Calculated properties

DFT (PBEsol) run on CuAl in C2/m, randomly distributed substitutional N on Cu sites, c = 6.0/100 per lattice site, or 12% relative to Cu sites only (remark: the lattice partly rebuilt itself on relaxing) finished: ρ = 5.16 g/cm^3, volume change relative to the perfect crystal with the same number of lattice sites (uncertainty at least 0.5 percentage points) = -0.6 %
DFT (PBEsol) run on iridium in Fm-3m, randomly distributed substitutional In on Ir sites, defect-to-lattice-site ratio 2.9:100 finished: ρ = 22.2 g/cm^3, volume change relative to the perfect crystal with the same number of lattice sites (uncertainty at least 0.5 percentage points) = 1.0 %
DFT (PBEsol) run on amorphous Ru45Al30N25, melt-quenched (remark: its elements have begun to separate, so it may depend on the cell's size; not fully relaxed; a learned potential made the glass) finished: mass density = 7.54 g/cm^3
DFT (PBEsol) run on aluminium in Fm-3m, randomly distributed substitutional Ir on Al sites, defect-to-lattice-site ratio 12.0:100 finished: ρ = 5.09 g/cm^3, volume change relative to the perfect crystal with the same number of lattice sites (uncertainty at least 0.5 percentage points) = -5.7 %
r2SCAN+rVV10 run on tetragonal (P42/nmc) Hf0.75Zr0.25O2:Ga with Ga at a cation-site fraction of 12.5% and compensating V_O at an O-site fraction of 3.12%, fully relaxed, single Hf21Zr7Ga4O62 SQS (remark: the tetragonal cell is distorted, and is tetragonal only on average) finished: mass density = 8.976 g/cm^3, effective frequency of the polar lattice vibrations = 265 1/cm
rev-vdW-DF2 run on solid Mo(iPr-guan)(NtBu)2Cl, molecular solid, C2/c, 4 f.u. per primitive cell, assumed isostructural with the tungsten analogue finished: ρ = 1.287 g/cm^3, length of the unique-axis lattice vector = 9.479 Å
rev-vdW-DF2 run on solid Fe(C14H15)(C5Me5) (C14H15 has SMILES Cc1c2c(c(C)[c-]3cccc13)CCC2), molecular crystal in the P-1 structure, primitive cell of 2 formula units finished: ρ = 1.352 g/cm^3, wavenumber of the lowest-lying optical phonon at the Brillouin zone center = 27 1/cm
DFT (PBEsol) run on elemental ruthenium in P6_3/mmc, randomly distributed substitutional Cu on Ru sites, defect-to-lattice-site ratio 12.0:100 finished: ρ = 12.3 g/cm^3, volume change relative to the perfect crystal with the same number of lattice sites (uncertainty at least 0.5 percentage points) = -1.3 %
r2SCAN+rVV10 run on ZrO2 with the monoclinic P21/c structure and dual cation substitution by Ba (6.25%) and Ta (12.5%), fully relaxed, single Zr26Ta4Ba2O64 SQS finished: mass density = 6.396 g/cm^3, effective frequency of the polar lattice vibrations = 316 1/cm
r2SCAN+rVV10 run on vacancy-compensated Ba-doped Hf0.25Zr0.75O2 (monoclinic, P21/c) with 3.12% Ba on cation sites and 1.56% vacancies on O sites, fully relaxed, single Zr24Hf7BaO63 SQS finished: mass density = 6.784 g/cm^3, effective frequency of the polar lattice vibrations = 340 1/cm
DFT (PBEsol) run on wolfram in Im-3m, randomly distributed substitutional Hf on W sites, defect-to-lattice-site ratio 3.0:100 finished: ρ = 19.5 g/cm^3, volume change relative to the perfect crystal with the same number of lattice sites (uncertainty at least 0.5 percentage points) = 0.6 %